Computed values

Compound; Symmetry; Method; 300 K mean free path of conduction electrons [nm]
Ti2B2C; R-3m; phonons alone in PBEsol, at 300 K; 44.1
Zr5Al2SiN; C2/m; phonons alone in PBEsol, at 300 K; 1.6